Relaxed structures from a DFT study of a neutral Pb atom on Ge's site in H-covered Ge(111)

They can include metastable forms and reference structures, such as a clean host or a free molecule. Learned potentials proposed many of the starting structures, and made any amorphous part.

A slab (Ge107H18Pb), relaxed in r2SCAN+rVV10 with the first 27 atoms held:
126
Lattice="12.0007 0 0 -6.0004 10.3929 0 0 0 32.5" pbc="T T F"
H 0 2.309 6
H 4 2.309 6
H 8.001 2.309 6
H -2 5.774 6
H 2 5.774 6
H 6 5.774 6
H -4 9.238 6
H 0 9.238 6
H 4 9.238 6
Ge 0 2.309 7.54
Ge 4 2.309 7.54
Ge 8.001 2.309 7.54
Ge -2 5.774 7.54
Ge 2 5.774 7.54
Ge 6 5.774 7.54
Ge -4 9.238 7.54
Ge 0 9.238 7.54
Ge 4 9.238 7.54
Ge 2 1.155 8.357
Ge 6 1.155 8.357
Ge 10.001 1.155 8.357
Ge 0 4.619 8.357
Ge 4 4.619 8.357
Ge 8.001 4.619 8.357
Ge -2 8.083 8.357
Ge 2 8.083 8.357
Ge 6 8.083 8.357
Ge 2.003 1.153 10.795
Ge 6.004 1.154 10.794
Ge 10.004 1.153 10.794
Ge 0.003 4.617 10.795
Ge 4.003 4.618 10.795
Ge 8.003 4.617 10.794
Ge -1.997 8.082 10.795
Ge 2.003 8.082 10.795
Ge 6.003 8.082 10.795
Ge -1.995 3.462 11.611
Ge 2.005 3.462 11.613
Ge 6.005 3.462 11.611
Ge -3.996 6.925 11.612
Ge 0.005 6.926 11.612
Ge 4.004 6.926 11.613
Ge -5.996 10.391 11.612
Ge -1.995 10.391 11.612
Ge 2.005 10.391 11.611
Ge -1.993 3.46 14.058
Ge 2.008 3.461 14.061
Ge 6.008 3.46 14.058
Ge -3.993 6.923 14.06
Ge 0.008 6.924 14.06
Ge 4.007 6.925 14.061
Ge -5.995 10.39 14.059
Ge -1.991 10.39 14.06
Ge 2.007 10.389 14.058
Ge 0.008 2.306 14.877
Ge 4.01 2.306 14.877
Ge 8.009 2.305 14.876
Ge -1.99 5.767 14.877
Ge 2.009 5.769 14.88
Ge 6.009 5.768 14.877
Ge -3.991 9.234 14.871
Ge 0.01 9.233 14.877
Ge 4.007 9.233 14.878
Ge 0.011 2.305 17.327
Ge 4.013 2.305 17.327
Ge 8.012 2.303 17.324
Ge -1.987 5.765 17.327
Ge 2.012 5.767 17.331
Ge 6.011 5.766 17.327
Ge -3.988 9.232 17.317
Ge 0.014 9.232 17.327
Ge 4.01 9.231 17.327
Ge 2.014 1.147 18.134
Ge 6.015 1.148 18.143
Ge 10.013 1.148 18.143
Ge 8.014 4.611 18.143
Ge -1.988 8.077 18.134
Ge 6.015 8.076 18.135
Ge 0.014 4.612 18.152
Ge 4.012 4.613 18.152
Ge 2.013 8.075 18.152
Ge 2.017 1.145 20.579
Ge 6.017 1.146 20.591
Ge 10.017 1.146 20.591
Ge 0.016 4.61 20.604
Ge 4.017 4.61 20.604
Ge 8.017 4.61 20.591
Ge -1.986 8.075 20.578
Ge 2.016 8.075 20.604
Ge 6.018 8.074 20.579
Ge 2.018 3.447 21.416
Ge -1.984 3.454 21.413
Ge 6.02 3.454 21.413
Ge -3.983 6.92 21.4
Ge 0.011 6.923 21.415
Ge 4.024 6.922 21.416
Ge -5.981 10.382 21.399
Ge -1.984 10.383 21.4
Ge 2.018 10.385 21.413
Ge -3.981 6.921 23.839
Ge -5.977 10.38 23.837
Ge -1.982 10.382 23.838
Ge 2.021 3.336 23.853
Ge -1.977 3.454 23.855
Ge 6.019 3.455 23.855
Ge -0.085 6.98 23.851
Ge 4.123 6.976 23.852
Ge 2.021 10.38 23.855
Ge 0.007 2.264 24.638
Ge 4.038 2.266 24.638
Ge 8.022 2.298 24.637
Ge -2.015 5.765 24.639
Ge 6.058 5.764 24.64
Ge -3.979 9.227 24.628
Ge 0.001 9.258 24.64
Ge 4.044 9.257 24.637
Pb 2.019 5.765 24.875
H 0.015 2.262 26.18
H 4.035 2.265 26.18
H 8.025 2.297 26.179
H -2.009 5.77 26.18
H 6.058 5.768 26.181
H -3.977 9.225 26.17
H 4.049 9.25 26.179
H -0.001 9.251 26.181
H 2.027 5.759 26.657

A slab (Ge107H18Pb), relaxed in r2SCAN+rVV10 with the first 27 atoms held:
126
Lattice="12.0007 0 0 -6.0004 10.3929 0 0 0 32.5" pbc="T T F"
H 0 2.309 6
H 4 2.309 6
H 8.001 2.309 6
H -2 5.774 6
H 2 5.774 6
H 6 5.774 6
H -4 9.238 6
H 0 9.238 6
H 4 9.238 6
Ge 0 2.309 7.54
Ge 4 2.309 7.54
Ge 8.001 2.309 7.54
Ge -2 5.774 7.54
Ge 2 5.774 7.54
Ge 6 5.774 7.54
Ge -4 9.238 7.54
Ge 0 9.238 7.54
Ge 4 9.238 7.54
Ge 2 1.155 8.357
Ge 6 1.155 8.357
Ge 10.001 1.155 8.357
Ge 0 4.619 8.357
Ge 4 4.619 8.357
Ge 8.001 4.619 8.357
Ge -2 8.083 8.357
Ge 2 8.083 8.357
Ge 6 8.083 8.357
Ge 2.003 1.153 10.795
Ge 6.003 1.153 10.795
Ge 10.003 1.153 10.795
Ge 0.003 4.618 10.795
Ge 4.003 4.617 10.795
Ge 8.003 4.617 10.794
Ge -1.997 8.082 10.794
Ge 2.003 8.082 10.795
Ge 6.003 8.082 10.794
Ge -1.996 3.462 11.612
Ge 2.004 3.462 11.612
Ge 6.005 3.462 11.612
Ge -3.996 6.926 11.61
Ge 0.004 6.926 11.612
Ge 4.005 6.926 11.612
Ge -5.996 10.39 11.612
Ge -1.996 10.39 11.612
Ge 2.004 10.39 11.613
Ge -1.993 3.46 14.06
Ge 2.007 3.46 14.059
Ge 6.008 3.46 14.06
Ge -3.993 6.924 14.056
Ge 0.007 6.924 14.06
Ge 4.008 6.924 14.06
Ge -5.993 10.388 14.06
Ge -1.993 10.388 14.06
Ge 2.007 10.389 14.062
Ge 0.009 2.304 14.876
Ge 4.009 2.304 14.876
Ge 8.009 2.305 14.878
Ge -1.993 5.769 14.876
Ge 2.009 5.769 14.876
Ge 6.011 5.77 14.876
Ge -3.991 9.231 14.876
Ge 0.008 9.233 14.879
Ge 4.01 9.233 14.878
Ge 0.012 2.302 17.325
Ge 4.012 2.303 17.325
Ge 8.013 2.304 17.328
Ge -1.99 5.768 17.326
Ge 2.012 5.767 17.325
Ge 6.015 5.768 17.325
Ge -3.988 9.228 17.325
Ge 0.011 9.231 17.328
Ge 4.013 9.231 17.328
Ge 2.014 1.144 18.138
Ge 6.014 1.147 18.143
Ge 10.014 1.147 18.143
Ge 0.012 4.612 18.139
Ge 4.016 4.612 18.138
Ge 8.014 4.612 18.148
Ge -1.987 8.075 18.149
Ge 2.014 8.075 18.143
Ge 6.014 8.075 18.148
Ge 2.017 1.149 20.585
Ge 6.019 1.144 20.591
Ge 10.015 1.144 20.591
Ge 0.021 4.607 20.585
Ge 4.013 4.607 20.585
Ge 8.017 4.609 20.599
Ge -1.983 8.074 20.599
Ge 2.017 8.076 20.591
Ge 6.017 8.074 20.599
Ge -1.976 3.452 21.408
Ge 2.019 3.453 21.405
Ge 6.012 3.451 21.408
Ge -3.982 6.918 21.418
Ge 0.023 6.913 21.408
Ge 4.013 6.914 21.408
Ge -5.981 10.389 21.408
Ge -1.983 10.389 21.408
Ge 2.018 10.382 21.413
Ge 6.048 3.452 23.847
Ge 9.996 3.453 23.848
Ge 0.007 6.938 23.848
Ge 4.03 6.94 23.847
Ge -1.966 10.358 23.847
Ge 6.006 10.361 23.847
Ge -3.982 6.917 23.861
Ge 2.021 10.381 23.854
Pb 2.026 3.45 24.1
Ge 8.023 2.302 24.625
Ge -1.976 5.76 24.641
Ge 6.015 5.759 24.64
Ge -3.98 9.232 24.64
Ge 0.017 9.221 24.625
Ge 4.028 9.222 24.625
Ge -0.172 2.188 24.778
Ge 4.222 2.181 24.78
Ge 2.019 5.984 24.779
H 8.025 2.308 26.167
H -1.967 5.754 26.184
H 6.012 5.754 26.183
H -3.977 9.237 26.183
H 0.014 9.218 26.167
H 4.034 9.218 26.167
H -0.35 2.079 26.305
H 4.404 2.076 26.306
H 2.024 6.194 26.306

A slab (Ge107H18Pb), relaxed in r2SCAN+rVV10 with the first 27 atoms held:
126
Lattice="12.0007 0 0 -6.0004 10.3929 0 0 0 32.5" pbc="T T F"
H 0 2.309 6
H 4 2.309 6
H 8.001 2.309 6
H -2 5.774 6
H 2 5.774 6
H 6 5.774 6
H -4 9.238 6
H 0 9.238 6
H 4 9.238 6
Ge 0 2.309 7.54
Ge 4 2.309 7.54
Ge 8.001 2.309 7.54
Ge -2 5.774 7.54
Ge 2 5.774 7.54
Ge 6 5.774 7.54
Ge -4 9.238 7.54
Ge 0 9.238 7.54
Ge 4 9.238 7.54
Ge 2 1.155 8.357
Ge 6 1.155 8.357
Ge 10.001 1.155 8.357
Ge 0 4.619 8.357
Ge 4 4.619 8.357
Ge 8.001 4.619 8.357
Ge -2 8.083 8.357
Ge 2 8.083 8.357
Ge 6 8.083 8.357
Ge 2.003 1.154 10.796
Ge 6.004 1.154 10.795
Ge 10.003 1.153 10.795
Ge 0.004 4.617 10.796
Ge 4.003 4.618 10.796
Ge 8.004 4.615 10.793
Ge -1.995 8.083 10.793
Ge 2.003 8.083 10.795
Ge 6.001 8.083 10.793
Ge -1.995 3.461 11.613
Ge 2.005 3.462 11.615
Ge 6.005 3.462 11.614
Ge -3.996 6.926 11.597
Ge 0.006 6.926 11.613
Ge 4.004 6.927 11.614
Ge -5.996 10.391 11.613
Ge -1.995 10.391 11.612
Ge 2.005 10.391 11.614
Ge -3.993 6.926 14.036
Ge -1.992 3.46 14.062
Ge 2.008 3.461 14.065
Ge 6.008 3.461 14.062
Ge 0.008 6.924 14.062
Ge 4.007 6.925 14.062
Ge -5.993 10.389 14.061
Ge -1.993 10.39 14.061
Ge 2.007 10.389 14.063
Ge 0.009 2.305 14.884
Ge 4.01 2.305 14.884
Ge 8.01 2.305 14.881
Ge -1.999 5.774 14.866
Ge 2.009 5.769 14.884
Ge 6.018 5.774 14.866
Ge -3.991 9.225 14.866
Ge 0.008 9.233 14.88
Ge 4.01 9.233 14.881
Ge 0.01 2.303 17.336
Ge 4.015 2.302 17.335
Ge 8.013 2.304 17.331
Ge -1.999 5.774 17.312
Ge 2.011 5.769 17.336
Ge 6.021 5.773 17.312
Ge -3.988 9.222 17.312
Ge 0.011 9.231 17.331
Ge 4.014 9.23 17.332
Ge 2.014 1.13 18.13
Ge 6.016 1.146 18.149
Ge 10.013 1.146 18.149
Ge -0.004 4.621 18.129
Ge 4.029 4.62 18.13
Ge 2.013 8.078 18.149
Ge 8.013 4.612 18.152
Ge -1.987 8.076 18.153
Ge 6.015 8.076 18.152
Ge 2.017 1.019 20.563
Ge 6.014 1.147 20.597
Ge 10.02 1.147 20.597
Ge 8.016 4.606 20.607
Ge -0.098 4.676 20.562
Ge 4.128 4.674 20.562
Ge -1.981 8.077 20.607
Ge 2.016 8.071 20.598
Ge 6.014 8.076 20.606
Ge 6.039 3.455 21.422
Ge 9.996 3.456 21.423
Ge -3.982 6.919 21.417
Ge 0.006 6.938 21.423
Ge 4.031 6.938 21.421
Ge -1.972 10.365 21.422
Ge 2.018 10.383 21.414
Ge 6.009 10.363 21.421
Pb 2.015 3.457 21.56
Ge -1.974 3.455 23.867
Ge 6.016 3.455 23.867
Ge -3.98 6.919 23.858
Ge 0.021 6.913 23.867
Ge 4.019 6.912 23.865
Ge -5.976 10.386 23.865
Ge -1.983 10.385 23.867
Ge 2.02 10.383 23.856
Ge 2.021 3.452 24.229
Ge 8.022 2.3 24.641
Ge -1.982 5.765 24.649
Ge 6.025 5.765 24.648
Ge -3.979 9.224 24.649
Ge 0.02 9.226 24.641
Ge 4.024 9.225 24.638
Ge -0.035 2.265 24.766
Ge 4.081 2.264 24.766
Ge 2.021 5.828 24.765
H 8.025 2.292 26.183
H -1.981 5.764 26.191
H 6.029 5.765 26.191
H -3.978 9.221 26.191
H 0.027 9.229 26.184
H 4.02 9.227 26.181
H -0.23 2.147 26.294
H 4.282 2.149 26.293
H 2.027 6.053 26.293

A slab (Ge107H18Pb), relaxed in r2SCAN+rVV10 with the first 27 atoms held:
126
Lattice="12.0007 0 0 -6.0004 10.3929 0 0 0 32.5" pbc="T T F"
H 0 2.309 6
H 4 2.309 6
H 8.001 2.309 6
H -2 5.774 6
H 2 5.774 6
H 6 5.774 6
H -4 9.238 6
H 0 9.238 6
H 4 9.238 6
Ge 0 2.309 7.54
Ge 4 2.309 7.54
Ge 8.001 2.309 7.54
Ge -2 5.774 7.54
Ge 2 5.774 7.54
Ge 6 5.774 7.54
Ge -4 9.238 7.54
Ge 0 9.238 7.54
Ge 4 9.238 7.54
Ge 2 1.155 8.357
Ge 6 1.155 8.357
Ge 10.001 1.155 8.357
Ge 0 4.619 8.357
Ge 4 4.619 8.357
Ge 8.001 4.619 8.357
Ge -2 8.083 8.357
Ge 2 8.083 8.357
Ge 6 8.083 8.357
Ge 2.004 1.153 10.796
Ge 6.004 1.154 10.797
Ge 10.003 1.153 10.796
Ge 0.003 4.617 10.797
Ge 4.004 4.617 10.796
Ge 8.003 4.617 10.796
Ge -1.998 8.082 10.796
Ge 2.003 8.083 10.796
Ge 6.003 8.082 10.784
Ge -1.997 3.461 11.614
Ge 2.006 3.461 11.614
Ge 6.005 3.462 11.617
Ge -4.001 6.929 11.605
Ge 0.004 6.927 11.614
Ge 4.01 6.929 11.605
Ge -5.996 10.384 11.604
Ge -1.995 10.39 11.616
Ge 2.005 10.39 11.617
Ge 4.019 6.931 14.05
Ge 7.996 6.932 14.049
Ge 6.007 10.376 14.049
Ge -1.994 3.46 14.062
Ge 2.009 3.46 14.063
Ge 6.008 3.461 14.067
Ge 0.007 6.925 14.062
Ge -1.993 10.388 14.066
Ge 2.008 10.389 14.067
Ge 0.009 2.285 14.857
Ge 4.01 2.304 14.886
Ge 8.01 2.305 14.886
Ge -2.009 5.779 14.857
Ge 2.026 5.779 14.857
Ge 6.009 5.769 14.888
Ge -3.992 9.234 14.888
Ge 0.009 9.233 14.886
Ge 4.01 9.233 14.889
Ge 0.012 2.278 17.298
Ge 4.014 2.302 17.338
Ge 8.011 2.301 17.338
Ge -2.01 5.78 17.298
Ge 2.034 5.779 17.298
Ge 6.012 5.766 17.345
Ge -3.987 9.233 17.344
Ge 0.012 9.234 17.338
Ge 4.01 9.233 17.345
Ge 0.013 4.612 17.983
Ge 6.014 1.147 18.163
Ge 2.016 1.153 18.163
Ge 10.012 1.153 18.164
Ge 4.01 4.607 18.163
Ge 8.017 4.607 18.163
Ge -1.981 8.075 18.163
Ge 2.008 8.074 18.164
Ge 6.014 8.076 18.163
Ge 2.032 1.127 20.618
Ge 6.016 1.146 20.615
Ge 10.001 1.127 20.619
Pb 0.019 4.609 20.619
Ge 4.04 4.606 20.618
Ge 7.994 4.607 20.619
Ge -1.993 8.095 20.618
Ge 2.024 8.097 20.619
Ge 6.016 8.074 20.614
Ge 6.019 3.455 21.437
Ge -3.981 6.917 21.435
Ge 4.015 6.917 21.435
Ge -5.983 10.386 21.434
Ge -1.982 10.382 21.437
Ge 2.018 10.383 21.436
Ge 2.155 3.375 21.519
Ge 9.885 3.378 21.517
Ge 0.017 7.073 21.518
Ge 2.052 3.435 23.947
Ge 6.021 3.448 23.885
Ge 9.992 3.437 23.945
Ge -3.983 6.919 23.876
Ge 4.022 6.919 23.876
Ge 0.02 6.951 23.945
Ge -5.981 10.38 23.876
Ge -1.975 10.383 23.885
Ge 2.015 10.385 23.884
Ge 0.022 2.289 24.676
Ge 4.049 2.282 24.721
Ge 7.998 2.284 24.721
Ge -1.986 5.766 24.675
Ge 2.029 5.765 24.675
Ge 6.021 5.761 24.66
Ge -3.978 9.228 24.66
Ge 4.02 9.227 24.659
Ge 0.022 9.254 24.722
H 0.023 2.265 26.218
H -2.002 5.775 26.218
H 2.05 5.775 26.218
H 6.024 5.768 26.203
H -3.982 9.222 26.203
H 4.029 9.222 26.202
H 4.12 2.241 26.262
H 7.932 2.242 26.261
H 0.025 9.332 26.262

A slab (Ge107H18Pb), relaxed in r2SCAN+rVV10 with the first 27 atoms held:
126
Lattice="12.0007 0 0 -6.0004 10.3929 0 0 0 32.5" pbc="T T F"
H 0 2.309 6
H 4 2.309 6
H 8.001 2.309 6
H -2 5.774 6
H 2 5.774 6
H 6 5.774 6
H -4 9.238 6
H 0 9.238 6
H 4 9.238 6
Ge 0 2.309 7.54
Ge 4 2.309 7.54
Ge 8.001 2.309 7.54
Ge -2 5.774 7.54
Ge 2 5.774 7.54
Ge 6 5.774 7.54
Ge -4 9.238 7.54
Ge 0 9.238 7.54
Ge 4 9.238 7.54
Ge 2 1.155 8.357
Ge 6 1.155 8.357
Ge 10.001 1.155 8.357
Ge 0 4.619 8.357
Ge 4 4.619 8.357
Ge 8.001 4.619 8.357
Ge -2 8.083 8.357
Ge 2 8.083 8.357
Ge 6 8.083 8.357
Ge 2.004 1.133 10.782
Ge 6.006 1.152 10.8
Ge 10.002 1.152 10.801
Ge -0.015 4.627 10.782
Ge 4.021 4.627 10.782
Ge 8.003 4.616 10.804
Ge -1.996 8.082 10.804
Ge 2.003 8.084 10.801
Ge 6.001 8.083 10.804
Ge 2.005 3.462 11.475
Ge 0.001 0 11.63
Ge 4.009 0 11.629
Ge -1.996 3.457 11.629
Ge 6.005 3.457 11.63
Ge -3.996 6.926 11.626
Ge 0.008 6.928 11.629
Ge 4 6.928 11.63
Ge 2.005 10.39 11.628
Pb 2.011 3.458 14.104
Ge 6.035 3.458 14.086
Ge 9.983 3.459 14.085
Ge -3.994 6.925 14.08
Ge -0.004 6.947 14.085
Ge 4.018 6.949 14.086
Ge -1.977 10.366 14.085
Ge 2.007 10.389 14.082
Ge 5.992 10.367 14.085
Ge 8.011 2.304 14.908
Ge -1.991 5.769 14.907
Ge 6.008 5.768 14.906
Ge -3.991 9.235 14.906
Ge 0.01 9.232 14.907
Ge 4.009 9.233 14.907
Ge -0.129 2.226 14.978
Ge 4.151 2.222 14.979
Ge 2.008 5.927 14.978
Ge -0.016 2.288 17.408
Ge 4.042 2.286 17.409
Ge 8.013 2.299 17.365
Ge -1.991 5.769 17.359
Ge 2.011 5.799 17.408
Ge 6.014 5.769 17.359
Ge -3.989 9.229 17.359
Ge 0.015 9.233 17.365
Ge 4.009 9.233 17.365
Ge 2.014 1.143 18.181
Ge 6.034 1.135 18.223
Ge 9.996 1.136 18.223
Ge 0.008 4.614 18.182
Ge 4.018 4.614 18.181
Ge 8.013 4.609 18.18
Ge -1.985 8.077 18.18
Ge 2.014 8.097 18.223
Ge 6.012 8.077 18.18
Ge 2.017 1.143 20.632
Ge 0.014 4.611 20.632
Ge 4.019 4.611 20.632
Ge 8.017 4.61 20.631
Ge -1.984 8.075 20.631
Ge 6.016 8.075 20.631
Ge 6.031 1.138 20.666
Ge 10.003 1.138 20.665
Ge 2.016 8.09 20.665
Ge 2.018 3.454 21.447
Ge -3.983 6.919 21.449
Ge -1.984 3.455 21.457
Ge 6.02 3.455 21.457
Ge 0.016 6.92 21.457
Ge 4.019 6.919 21.457
Ge -5.982 10.381 21.457
Ge -1.982 10.381 21.457
Ge 2.018 10.383 21.513
Ge -1.981 3.455 23.899
Ge 2.02 3.453 23.889
Ge 6.021 3.455 23.899
Ge -3.98 6.918 23.892
Ge 0.018 6.918 23.899
Ge 4.022 6.917 23.899
Ge -5.979 10.38 23.899
Ge -1.981 10.38 23.899
Ge 2.02 10.382 23.949
Ge 0.022 2.298 24.677
Ge 4.021 2.298 24.676
Ge 8.022 2.308 24.699
Ge -1.981 5.763 24.682
Ge 2.021 5.761 24.677
Ge 6.024 5.763 24.682
Ge -3.979 9.224 24.682
Ge 0.013 9.222 24.699
Ge 4.03 9.221 24.699
H 0.029 2.299 26.219
H 4.019 2.299 26.219
H 8.025 2.336 26.241
H -1.983 5.765 26.224
H 2.023 5.754 26.219
H 6.031 5.765 26.225
H -3.976 9.217 26.225
H -0.01 9.205 26.242
H 4.059 9.205 26.241
